Si2H6(ads) on a-SiO2, Si-CH3 site density 4.1 /nm², coverage 0.69 × 10¹⁴ cm⁻², molecular state
functional: RPBE-D3//r²SCAN+rVV10
remark: not checked against measurements; one small patch, and a learned potential made the glass
adsorption energy (negative if bound): -0.43 eV